Simulation summary

formula  space group  system  method  remark  result
rhombohedral O3RuTi  R-3, no. 148  V_Ti^×, 40-atom simulation cell  r2SCAN+D3(BJ)  -  net spin moment of the cell 2 μB; largest spin moment on one atom 0.733 μB
delafossite CuO2Y  R-3m, no. 166  W_Cu, 1 out of 13  LDA  -  net spin moment of the cell 1 μB; largest spin moment on one atom 0.534 μB
monoclinic AlGa2In4P7  Cm, no. 8  Al_P^× (site 3 of 7), 42-atom simulation cell  PBEsol  doubtful  net spin moment of the cell 0.265 μB; largest spin moment on one atom 0.037 μB
W2Mo2STe7  P3m1  Sn substituting for W (next to 6 Te), 1 in 6  LDA  doubtful: the moment doesn't fit the electron count, so bands are partly filled on this k-mesh  net spin moment of the cell 0.636 μB; largest spin moment on one atom 0.161 μB
delafossite AgAlO2  R-3m, no. 166  Ni_Al, doped with 14.3% nickel  PBEsol+SOC  -  net spin moment of the cell 1.002 μB; largest spin moment on one atom 0.764 μB; largest orbital moment on one atom, in size 0.042 μB
Pb2FeTaO6  Amm2  neutral Pb vacancy, 30-atom cell  r²SCAN  not the ground state  net spin moment of the cell 13 μB; largest spin moment on one atom 3.911 μB
trigonal BaIO6Tl  P312, no. 149  Tl_i^×, 27-atom simulation cell  PBEsol  -  net spin moment of the cell 0.926 μB; largest spin moment on one atom 0.167 μB
hexagonal Al2O3  P63/mmc, no. 194  V_Al^× (5-fold site), 40-atom simulation cell  r2SCAN+D3(BJ)  -  net spin moment of the cell 3 μB; largest spin moment on one atom 0.459 μB
rhombohedral CoCr2GaO6  R3, no. 146  Ni_Co, doped with 14.3% nickel  optB86b-vdW+SOC  doubtful  net spin moment of the cell 38.99 μB; largest spin moment on one atom 2.772 μB; largest orbital moment on one atom, in size 0.118 μB
tetragonal Al2As5GaIn2  I-4m2, no. 119  V_As^× (next to 2 Ga and 2 In), 50-atom simulation cell  r²SCAN  -  net spin moment of the cell 1 μB; largest spin moment on one atom 0.108 μB
fluorite-type Al2Pt  Fm-3m, no. 225  vanadium substituting for platinum, 1 out of 8  LDA  doubtful: the result may owe much to the strain of another method's geometry  net spin moment of the cell 2.208 μB; largest spin moment on one atom 1.517 μB
trigonal F6IrK2  P-3m1, no. 164  Ir_K^×, 27-atom simulation cell  r²SCAN  -  net spin moment of the cell 1 μB; largest spin moment on one atom 0.195 μB
tetragonal GeLi2O5V  P4/nmm, no. 129  Mg_Li, doped with 12.5% magnesium  r2SCAN+D3(BJ)  -  net spin moment of the cell 5 μB; largest spin moment on one atom 1.089 μB
β-Si2W  -  Fe_W, 1 out of 9  PBEsol  -  net spin moment of the cell 1.966 μB; largest spin moment on one atom 1.536 μB
Ga2Al3As5  C2  neutral Al vacancy (site 1 of 2), 40-atom cell  r²SCAN  -  net spin moment of the cell 3 μB; largest spin moment on one atom 0.318 μB
orthorhombic Ag2I4Zn  Pmn21, no. 31  Fe_Zn, 1 out of 4  PBEsol  -  net spin moment of the cell 4 μB; largest spin moment on one atom 3.270 μB
orthorhombic BiGaO3  Pcca, no. 54  Zr_Bi, 1 out of 8  TASK  -  net spin moment of the cell 1 μB; largest spin moment on one atom 0.350 μB
rock salt AlN  -  Ag_Al, 1 out of 27  WC  doubtful: the moment doesn't fit the electron count, so bands are partly filled on this k-mesh  net spin moment of the cell 1.515 μB; largest spin moment on one atom 0.471 μB
tetragonal AuPt9V2  P4/mmm, no. 123  Ni_Pt (site 4 of 4), 1 out of 18  LDA  doubtful  net spin moment of the cell 1.182 μB
rock salt MgSe  Fm-3m, no. 225  Sn_Se, 1 out of 27  r2SCAN+D3(BJ)  -  net spin moment of the cell 2 μB; largest spin moment on one atom 0.630 μB
tetragonal Cl5FRb2Re  I4mm, no. 107  V_F^×, 36-atom simulation cell  r2SCAN+rVV10  -  net spin moment of the cell 13 μB
Ag2Cr2O7  C2/m  Pb substituting for Ag, 1 in 6  MVS  -  net spin moment of the cell 0.990 μB; largest spin moment on one atom 0.234 μB
tetragonal C4FeHgN4S4  I-4, no. 82  B_C, doped with 25% boron  LDA  -  net spin moment of the cell 5 μB; largest spin moment on one atom 3.791 μB
SrCu2B2O6  I4/mcm  Ba substituting for Sr, 1 in 4  r²SCAN  not the ground state  net spin moment of the cell 8 μB; largest spin moment on one atom 0.669 μB
tetragonal CdNa2O4Ti  I-4, no. 82  Pb_Na (site 2 of 2), doped with 10% lead  LDA  doubtful  net spin moment of the cell 0.360 μB; largest spin moment on one atom 0.222 μB
InGaAlN3  Cc  Si substituting for N (next to 1 Al, 2 Ga and 1 In), 16.7% Si  LDA  doubtful  net spin moment of the cell 0.358 μB; largest spin moment on one atom 0.184 μB
cubic CoPt3  Pm-3m, no. 221  Zn_Co, 1 out of 8  SOGGA  doubtful  net spin moment of the cell 19.8 μB
S2Zr  -  vanadium substituting for zirconium in a sheet, doped with 6.25% vanadium  HLE16  -  net spin moment of the cell 1 μB; largest spin moment on one atom 1.798 μB
monoclinic Cd4MgS8Zn3  Cm, no. 8  Cu_Cd (site 3 of 4), doped with 12.5% copper  r2SCAN+D3(BJ)-ATM  doubtful: the moment doesn't fit the electron count, so bands are partly filled on this k-mesh  net spin moment of the cell 0.778 μB; largest spin moment on one atom 0.323 μB
Ag6TaNbTe8  P-4m2  Ni substituting for Ag (site 1 of 3), 1 in 12  PBEsol  doubtful  net spin moment of the cell 0.238 μB; largest spin moment on one atom 0.119 μB
cubic Ba2O6SnTi  Fm-3m, no. 225  N_O, 1 out of 24  HSE03  -  net spin moment of the cell 1 μB; largest spin moment on one atom 0.716 μB
1T-VS2  P-3m1  Sb substituting for S, 1 in 18  LDA  doubtful  net spin moment of the cell 3.371 μB